Bi$_{2}$O$_{7}$Si$_{2}$ (Fd$\bar{3}$m) was studied in HSE06, where its density equals 8.154 g/cm³, its mean nearest-neighbour distance equals 1.930 Å, its a equals 9.847 Å and its ⟨d⟩ from the Si site to its 6 NNs equals 1.854 Å.
Within LDA, hafnium titanium carbide (HfTi$_{4}$C$_{5}$) (R$\bar{3}$m) is found to have a computed electronic band gap of 0.0 eV.
sinoite (N$_{2}$OSi$_{2}$) ([100], [001] shear strain component = +1.2%) was studied in HSE06, where its computed minimum direct energy gap equals 6.615 eV, its energy difference ΔE with respect to the unstrained lattice equals 0.345 meV per atom and its tangential stress equals 0.773 GPa.
Within mBEEF, lead tin cadmium telluride (PbSn$_{2}$CdTe$_{4}$) (Pmm2) (remark: doubtful: it includes the strain energy of another functional's geometry) is found to have an enthalpy of formation of -0.3 eV atom⁻¹.
Within HSE06, cesium thallium fluoride (Cs$_{3}$TlF$_{4}$) (R3m) is found to have a computed minimum direct energy gap of 5.827 eV and a harmonic average of the effective mass of holes over crystal directions of 1.209 mₑ.
Within PBEsol, the Nb-Co-Al compound NbCo$_{4}$Al$_{3}$ (I4/mmm) (biaxial ε$_{∥}$ = -1%, (001) plane) is found to have a magnetic moment of 0.3 μ_B/atom.
the Ti-Pt compound TiPt$_{7}$ (Fm$\bar{3}$m) was studied in EAM (force field) (remark: without LO-TO splitting), where its highest phonon wavenumber at q = 0 (without LO–TO splitting) equals 253 cm⁻¹.
As$_{2}$CrS$_{4}$ (P$\bar{1}$) was studied in PBEsol, where its enthalpy of formation equals -0.2 eV atom⁻¹.
ZrSe2O6 (P-3m1) was studied in GW (G0W0 from r2SCAN), where its computed electronic band gap equals 6.1 eV.
Within PBEsol, copper zinc oxide (Cu$_{2}$ZnO$_{4}$) (I4$_{1}$/a) (remark: doubtful) is found to have an average electron effective mass of 3.81 mₑ.
Al$_{4}$As$_{3}$In$_{2}$Sb$_{3}$ (P3m1) was studied in r2SCAN+D3(BJ) (remark: doubtful: it includes the strain energy of another functional's geometry), where its enthalpy of formation equals -0.3 eV atom⁻¹.
C2N2S2Se (Pnma) (at 1.5 GPa) was studied in r2SCAN+D4, where its harmonic average of the effective mass of holes over crystal directions equals 1.883 mₑ.
the Ba-Ca-Zn-Ga compound BaCa$_{2}$Zn$_{2}$Ga$_{2}$ (R$\bar{3}$m) was studied in PET-OMat-S (machine-learned potential), where its bulk modulus B$_{0}$ equals 31 GPa.
Within PBEsol, GaInNSb (P3m1) (at 3 GPa) is found to have an average volume per atom of 19 Å³/atom.
Within HSE06+D3, lithium yttrium bromide (LiYBr$_{4}$) (P2/m) (uniaxial strain ∥ [010]: +1%) is found to have a computed electronic band gap of 4.3 eV.
Within r2SCAN, O$_{5}$SeTi (C2/c) is found to have an average electron effective mass of 0.76 mₑ.